Compound	Space group	Case	Method	Remark	Result
bare NiSi(010), in the setting Pnma, whose b is the shortest axis	-	N atom (bonded to 3 C and Al) of intact adsorbed AlH3(NMe3), coverage 0.89 per nm²	r2SCAN ΔSCF on r2SCAN+rVV10 geometries	not checked against measurements; the thin slab distorts; the surface is metastable, as it has a lower form; at best metastable, as a reacted form is lower; the hole is probably overscreened in this small cell	core-level N 1s binding-energy shift (relative to N bonded to 3 C and Al in gaseous AlH3(NMe3), after adding the adsorbate-free surface's work function) 0.28 eV; final-state (screening) part of the N 1s shift (relative to N bonded to 3 C and Al in gaseous AlH3(NMe3), after adding the adsorbate-free surface's work function) -1.78 eV
hydroxylated α-cristobalite SiO₂(101) (single silanols, 4.9 OH/nm²)	-	N atom (in C6H19GaN3; bonded to 2 C and Ga; accepting an H bond from O) of reacted Ga(NMe2)3 (turned into C6H19GaN3 (with H from the slab, on O)), adsorbed at a surface density of 0.61 × 10¹⁴ per cm²	r2SCAN ΔSCF on r2SCAN+rVV10 geometries	not checked against measurements; other products may be lower	core-level N 1s binding-energy shift (relative to N bonded to 2 C and Ga in gaseous Ga(NMe2)3) 0.82 eV; initial-state part of the N 1s shift (relative to N bonded to 2 C and Ga in gaseous Ga(NMe2)3) 1.35 eV; final-state (screening) part of the N 1s shift (relative to N bonded to 2 C and Ga in gaseous Ga(NMe2)3) -0.53 eV
(1̄11)-oriented monoclinic ZrO₂ after surface hydroxylation (4.5 × 10¹⁴ OH/cm² in bridging sites)	-	N atom (in C11H24HfN3; bonded to H, 2 C and Hf; donating an H bond to O) of reacted HfCp(NMe2)3 (turned into C11H24HfN3 (with H from the slab, on O)), adsorbed at a surface density of 0.75 × 10¹⁴ per cm²	HSE06 ΔSCF on r2SCAN+rVV10 geometries	not checked against measurements; other products may be lower	N 1s core-level shift relative to N bonded to 2 C and one Hf in gas-phase CpHf(NMe2)3 1.05 eV
clean (0001) surface of ruthenium	-	N atom (in C2H6N; bonded to 2 C, and to 2 Ru of the surface) of reacted Sn(NMe2)4 (split into C6H18N3Sn (on Ru) and C2H6N (on Ru)), adsorbed at a surface density of 0.99 × 10¹⁴ per cm²	RPBE ΔSCF on r2SCAN+rVV10 geometries	not checked against measurements; other products may be lower	vacuum-referenced N 1s binding-energy shift (using the adsorbate-free surface work function) relative to N bonded to 2 C and Sn in gaseous Sn(NMe2)4 0.03 eV
clean (110) surface of molybdenum	-	N atom (bonded to N and O, and to 2 Mo of the surface) of intact adsorbed N2O, adsorbed at a surface density of 0.89 × 10¹⁴ per cm²	PBEsol ΔSCF on r2SCAN+rVV10 geometries	not checked against measurements; at best metastable, as a reacted form is lower	core-level N 1s binding-energy shift (relative to N bonded to N and O in gaseous N2O, after adding the adsorbate-free surface's work function) -7.58 eV
alpha-gallium nitride	-	complex of interstitial N and interstitial N, charge +2, atom: N with 2 N at 1.29 to 1.37 Å and 1 Ga at 1.93 Å, part of the defect	r2SCAN ΔSCF	such values missed their lab check; less sure, as charge may have moved towards the hole	N 1s core-level binding energy shift from the defect-free crystal 4.87 eV; final-state term of the N 1s CLS (referenced to the defect-free bulk) 0.09 eV
Si(100)-(2×1), with one OH and one H on each dimer, and every OH on the same side of the row	-	N atom (in C6H19N3Sn; bonded to 2 C and Sn; one of 2 alike) of reacted Sn(NMe2)4 (split into C6H19N3Sn (with H from the slab, on Si) and C2H6N (on Si)), coverage 0.85 per nm²	PBEsol ΔSCF on r2SCAN+rVV10 geometries	not checked against measurements; other products may be lower	ΔEB(N 1s) vs. gas-phase Sn[N(CH3)2]4 (N bonded to 2 C and Sn) -0.69 eV
polar-oriented Al₀.₂₅Ga₀.₇₅N with Si₃N₄ overlayers	-	N atom (bonded to 3 Si at 1.61 to 1.73 Å; 3.4 Å from the defect's centre; 5.6 Å into the amorphous Si3N4 from the interface at the N face (000-1) of Al0.25Ga0.75N) at an N vacancy (charge 0; spin moment 1 μB; 3.4 Å into the amorphous Si3N4 from the interface at the metal face (0001) of Al0.25Ga0.75N) in a stack	r2SCAN ΔSCF on HSE06 geometries	atoms' shifts narrowly missed their lab check; one small model of the interface; the mean of any spin-split line	change in the same atom's N 1s binding energy on introducing the defect -0.56 eV
zinc-blende boron nitride	-	Mg atom occupying a B lattice site, charge -1, atom: N with 3 B at 1.50 Å and 1 Mg at 1.82 Å, 1.8 Å from the defect	PBEsol ΔSCF on r2SCAN geometries	such values missed their lab check	N 1s core-level binding energy shift from the defect-free crystal -2.03 eV
wurtzite aluminum nitride	-	complex of a Ti atom occupying an Al lattice site and a H interstitial, charge 0, atom: N with 3 Al at 1.88 to 1.91 Å and 1 Ti at 1.98 Å, 2.0 Å from the defect	PBEsol ΔSCF on r2SCAN geometries	such values missed their lab check	N 1s core-level binding energy shift from the defect-free crystal 0.06 eV
stack of ZrO₂ (monoclinic, (010) orientation) between TiN(001) electrodes with its oxygen content raised by 5.5 atoms/nm²	-	N atom (bonded to 5 Ti at 2.01 to 2.40 Å and 1 La at 3.01 Å; bonded to the added La; in the electrode's outer plane) at La on Zr's site (2.8 Å into the monoclinic ZrO2(010) from the electrode's outer plane) in a stack	r2SCAN ΔSCF	atoms' shifts narrowly missed their lab check; one small model of the interface; includes a wider rearrangement of the stack	change in the same atom's N 1s binding energy on introducing the defect 0.01 eV
Al₂O₃/Al₀.₂₅Ga₀.₇₅N(0001) stack	-	N atom (bonded to 3 Al at 1.77 to 1.82 Å; 0.2 Å from the defect's centre; 1.0 Å into the amorphous Al2O3 from the interface at the N face (000-1) of Al0.25Ga0.75N) at an O vacancy (charge 0; 1.1 Å into the amorphous Al2O3 from the interface at the N face (000-1) of Al0.25Ga0.75N) in a stack	PBEsol ΔSCF on HSE06 geometries	atoms' shifts narrowly missed their lab check; one small model of the interface; the glass has partly ordered; atoms move off their sites	change in the same atom's N 1s binding energy on introducing the defect -1.31 eV; initial-state contribution to the N 1s core-level shift relative to the same atom without the defect -1.75 eV; core-hole screening contribution to the N 1s shift with respect to the same atom in the absence of the defect 0.44 eV
clean (100) surface of copper	-	N atom (in C2H6N; bonded to 2 C, and to 2 Cu of the surface) of the adsorbed product of the step SiMe3(NMe2) → SiMe3* + NMe2*, adsorbed at a surface density of 0.99 × 10¹⁴ per cm²	RPBE ΔSCF on r2SCAN+rVV10 geometries	not checked against measurements; the product may have lower forms	N 1s core-electron binding energy shift (ΔCEBE) from N with 2 C and one Si as bonded neighbours in an isolated DMATMS molecule, adsorbate-free work function added -1.52 eV
monoclinic HfO2	P21/c	N on O's site next to Sn on Hf's site, charge -1, on the O site with 4 Hf at 2.14 to 2.25 Å, atom: N with 1 Sn at 2.06 Å, 3 Hf at 2.15 to 2.21 Å and 1 O at 2.57 Å, part of the defect	PBEsol ΔSCF on r2SCAN geometries	such values missed their lab check	ΔEB(N 1s) relative to N_O (q = -1) 0.34 eV
disilicon dinitride oxide (Si₂N₂O)	Cmc2₁, #36	Si vacancy defect, charge -4, atom: N with 2 Si at 1.59 Å, 1.6 Å from the defect	PBEsol ΔSCF on r2SCAN geometries	such values missed their lab check	N 1s core-level binding energy shift from the defect-free crystal -5.43 eV
epitaxial Al₀.₂₅Ga₀.₇₅N on GaN(0001) with no misfit strain relaxation	-	N atom (bonded to 1 H at 1.01 Å and 3 Ga at 1.95 Å; bonded to the added H; 3.7 Å into the Al0.25Ga0.75N from the interface at the Ga face (0001) of GaN) at interstitial H (charge +1; 2.7 Å into the Al0.25Ga0.75N from the interface at the Ga face (0001) of GaN) in a stack	r2SCAN ΔSCF on HSE06 geometries	atoms' shifts narrowly missed their lab check; one small model of the interface; the alloy is an ordered stand-in; includes this model's interface dipole	ΔBE(N 1s) vs. the interior average of defect-free GaN 1.20 eV
bare α-Al₂O₃ (0001) substrate	-	N atom (bonded to 2 C and Si, and to Al of the surface) of intact adsorbed SiH3(NiPr2), adsorbed at a surface density of 0.73 × 10¹⁴ per cm²	HSE06 ΔSCF on r2SCAN+rVV10 geometries	not checked against measurements; at best metastable, as a reacted form is lower	N 1s CLS (reference: N bonded to 2 C and Si in SiH₃(NiPr₂) gas) 1.02 eV
Si₃N₄/Si(001)	-	N atom (bonded to 3 Si at 1.74 to 1.76 Å; 5.9 Å from the defect's centre; 0.8 Å into the amorphous Si3N4 from the interface) at a Si vacancy with added 2 H (charge -1; spin moment 1 μB; 4.3 Å into the Si from the interface) in a stack	HSE06 ΔSCF	atoms' shifts narrowly missed their lab check; one small model of the interface; the mean of any spin-split line	change in the same atom's N 1s binding energy on introducing the defect -0.29 eV
β-silicon nitride	P6₃/m, #176	Ag interstitial, charge +1, atom: N with 3 Si at 1.76 to 1.77 Å and 1 Ag at 2.39 Å, 2.4 Å from the defect	r2SCAN ΔSCF	such values missed their lab check	N 1s XPS chemical shift vs. the equivalent site in the defect-free crystal 0.79 eV; N 1s BE shift referenced to the mean over N sites in the pristine host 0.89 eV; initial-state contribution to the N 1s core-level shift relative to the same site in the perfect crystal 1.03 eV; core-hole screening component of the nitrogen 1s XPS chemical shift vs. the same crystallographic site in the defect-free crystal -0.24 eV
pristine surface of amorphous InGaZnO₄	-	N atom (bonded to 2 C and Zr, and to Zn of the surface) of intact adsorbed ZrCp(NMe2)3, adsorbed at a surface density of 0.86 × 10¹⁴ per cm²	HSE06 ΔSCF on r2SCAN+rVV10 geometries	not checked against measurements; one small patch, and a learned potential made the glass; at best metastable, as a reacted form is lower	XPS chemical shift of N 1s relative to nitrogen bonded to 2 C and Zr in gaseous cyclopentadienyl tris(dimethylamino)zirconium 1.70 eV
MgO(100) (clean surface)	-	N atom (in H9NSi3; bonded to 3 Si, and to Mg of the surface) of reacted trisilylamine (rearranged), adsorbed at a surface density of 0.71 × 10¹⁴ per cm²	r2SCAN ΔSCF on r2SCAN+rVV10 geometries	not checked against measurements; other products may be lower	N 1s binding energy shift relative to N bonded to 3 Si in gas-phase SiH₃(NSi₂H₆) -2.55 eV; ΔBE_initial(N 1s) vs. N bonded to 3 Si in SiH₃(NSi₂H₆)(g) -1.41 eV; final-state term of ΔBE(N 1s) vs. gas-phase SiH₃(NSi₂H₆) (reference N bonded to 3 Si) -1.14 eV
bare RuAl(110)	-	N atom (bonded to 2 C and Al, and to Ru of the surface; one of 2 alike) of intact adsorbed Al(NMe2)3, coverage 1.00 per nm²	r2SCAN ΔSCF on r2SCAN+rVV10 geometries	not checked against measurements	core-level N 1s binding-energy shift (relative to N bonded to 2 C and Al in gaseous Al(NMe2)3, after adding the adsorbate-free surface's work function) -0.13 eV; initial-state part of the N 1s shift (relative to N bonded to 2 C and Al in gaseous Al(NMe2)3, after adding the adsorbate-free surface's work function) 2.34 eV; final-state (screening) part of the N 1s shift (relative to N bonded to 2 C and Al in gaseous Al(NMe2)3, after adding the adsorbate-free surface's work function) -2.47 eV
Si₃N₄/GaN(11̄00) stack	-	N atom (bonded to 1 H at 1.01 Å and 2 Si at 1.69 Å; 1.5 Å into the amorphous Si3N4 from the interface) in a stack	PBEsol ΔSCF on HSE06 geometries	atoms' shifts narrowly missed their lab check; one small model of the interface; includes this model's interface dipole	nitrogen 1s binding energy minus its average over the interior of the GaN -0.25 eV; N 1s XPS shift (initial-state part, referenced to the average peak position inside the GaN) -1.39 eV; final-state contribution to the N 1s core-level shift relative to the mean line inside the GaN 1.14 eV
clean (110) surface of tungsten	-	N atom (in C6H6N; bonded to H and C, and to 2 W of the surface) of the adsorbed product of the step aniline → NHPh* + H* (aniline dissociates at a bond to H), adsorbed at a surface density of 0.88 × 10¹⁴ per cm²	r2SCAN ΔSCF on r2SCAN+rVV10 geometries	not checked against measurements; the product may have lower forms	core-level N 1s binding-energy shift (relative to N bonded to 2 H and C in gaseous aniline, after adding the adsorbate-free surface's work function) -1.86 eV; initial-state part of the N 1s shift (relative to N bonded to 2 H and C in gaseous aniline, after adding the adsorbate-free surface's work function) 1.56 eV; final-state (screening) part of the N 1s shift (relative to N bonded to 2 H and C in gaseous aniline, after adding the adsorbate-free surface's work function) -3.42 eV
Ir(111), with a quarter layer of O in fcc hollows (2×2)	-	N atom (in C6H19N3Si; bonded to 2 C and Si, and to Ir of the surface) of reacted SiH(NMe2)3 (rearranged), coverage 0.98 per nm²	r2SCAN ΔSCF on r2SCAN+rVV10 geometries	not checked against measurements; other products may be lower	N 1s core-level shift relative to N bonded to 2 C and Si in gas-phase SiH(NMe2)3, with the work function of the adsorbate-free surface added 1.30 eV; initial-state part of the N 1s shift (relative to N bonded to 2 C and Si in gaseous SiH(NMe2)3, after adding the adsorbate-free surface's work function) 3.90 eV; final-state (screening) part of the N 1s shift (relative to N bonded to 2 C and Si in gaseous SiH(NMe2)3, after adding the adsorbate-free surface's work function) -2.60 eV
ordered Hf₀.₅Zr₀.₅O₂	Pc, #7	N atom occupying an O lattice site, polar orthorhombic phase, Hf and Zr in alternate (001) planes, charge +3, on the O site with 2 Zr at 2.04 to 2.16 Å and 1 Hf at 2.13 Å, atom: N with 2 O at 1.45 to 1.46 Å, 1 Zr at 2.18 Å and 2 Hf at 2.19 to 2.78 Å, part of the defect	r2SCAN ΔSCF	such values missed their lab check	ΔEB(N 1s) relative to N_O (q = -1) 6.29 eV; initial-state term of ΔEB(N 1s) (reference: N on the O site, defect charge -1) 5.61 eV; final-state contribution to the N 1s core-level shift relative to N on the O site in charge state -1 0.68 eV
stack of HfO₂ (monoclinic, (010) orientation) between TiN(001) electrodes with its oxygen content raised by 3.7 atoms/nm²	-	N atom (bonded to 6 Ti at 2.08 to 2.17 Å; 3.0 Å from the defect's centre; 2.1 Å into the electrode from the electrode's outer plane) at an N vacancy (4.2 Å into the electrode from the electrode's outer plane) in a stack	r2SCAN ΔSCF	atoms' shifts narrowly missed their lab check; one small model of the interface	change in the same atom's N 1s binding energy on introducing the defect 0.17 eV
ZnO(0001) (wurtzite, hydroxylated, 5.6 bridging OH/nm²)	-	N atom (in C6H18N3Sn; bonded to 2 C and Sn) of the adsorbed product of the step O-H* + Sn(NMe2)4 → O-Sn(NMe2)3* + HNMe2, adsorbed at a surface density of 0.92 × 10¹⁴ per cm²	r2SCAN ΔSCF on r2SCAN+rVV10 geometries	not checked against measurements; the slab has an unscreened polarization field; the product may have lower forms	ΔEB(N 1s) vs. gas-phase Sn[N(CH3)2]4 (N bonded to 2 C and Sn) -2.29 eV; initial-state contribution to the N 1s core-level shift relative to N bonded to 2 C and Sn in gas-phase Sn(NMe2)4 -1.44 eV; final-state (screening) part of the N 1s shift (relative to N bonded to 2 C and Sn in gaseous Sn(NMe2)4) -0.85 eV
bare rutile TiO2(110)	-	N atom (in C2H6N; bonded to 2 C, and to Ti of the surface) of the adsorbed product of the step Hf(NMe2)4 → Hf(NMe2)3* + NMe2*, coverage 0.87 per nm²	r2SCAN ΔSCF on r2SCAN+rVV10 geometries	not checked against measurements; the product may have lower forms	core-level shift (CLS) of N 1s referenced to the N atom with 2 C and one Hf as nearest neighbors in an isolated Hf(NMe2)4 molecule 0.59 eV; nitrogen 1s chemical shift (initial-state part, relative to nitrogen bonded to 2 C and Hf in TDMAH vapour) 2.29 eV; screening component of ΔEB(N 1s) vs. N bound to 2 C and Hf in TDMAH vapor -1.70 eV
hydroxyl-covered β-Ga₂O₃(010) slab with 5.8 terminal and 5.8 bridging OH per nm² of surface	-	N atom (in C6H6N; bonded to H and C, and to Ga of the surface) of the adsorbed product of the step OH* + aniline → NHPh* + H2O, adsorbed at a surface density of 0.73 × 10¹⁴ per cm²	r2SCAN ΔSCF on r2SCAN+rVV10 geometries	not checked against measurements; the product may have lower forms	N 1s core-electron binding energy shift ΔCEBE relative to N with 2 H and C as bonded neighbours in aniline vapour -2.92 eV; initial-state part of the N 1s shift (relative to N bonded to 2 H and C in gaseous aniline) -0.98 eV; final-state (screening) part of the N 1s shift (relative to N bonded to 2 H and C in gaseous aniline) -1.94 eV
4H-silicon carbide	P6₃mc, #186	complex of a N atom occupying a C lattice site and an O interstitial, 4H polytype, charge +1, on the C site with 4 Si at 1.88 to 1.90 Å, atom: N with 4 Si at 1.82 to 2.03 Å and 1 O at 2.25 Å, part of the defect	HSE06 ΔSCF on r2SCAN geometries	such values missed their lab check	ΔEB(N 1s) relative to N_C (q = +1) -0.33 eV
c-indium oxide	-	complex of a Ge atom occupying an In lattice site and a N atom occupying an O lattice site, charge 0, on the In site with 6 O at 2.18 Å, atom: N with 1 Ge at 1.92 Å and 3 In at 2.15 to 2.20 Å, part of the defect	r2SCAN ΔSCF	such values missed their lab check	ΔEB(N 1s) relative to N_O (q = -1) 0.72 eV; initial-state term of ΔEB(N 1s) (reference: N on the O site, defect charge -1) 0.66 eV; final-state contribution to the N 1s core-level shift relative to N on the O site in charge state -1 0.06 eV